{"formula": "bilayer of α-In2Se3-type In2S3 (fourfold side down) on α-In2Se3-type In2S3 (fourfold side up) with its upper layer shifted 5/12 of the cell's long diagonal from AcBbA AbBcA stacking", "case": "at -4% biaxial strain, sites lettered from the bottom, anions in capitals, AcBbA BcCaB is at 1/3", "xc": "r2SCAN+rVV10", "remark": "not checked against measurements; a layer's own planes slip at some shifts, so it may keep its form only by symmetry", "relative stacking energy ΔE (reference: AcBbA BcCaB) [meV per unit cell]": 6.81, "perpendicular distance between facing atomic planes of neighbouring layers [Å]": 3.115, "out-of-plane potential difference (top minus bottom, in vacuum) [mV]": 16.5}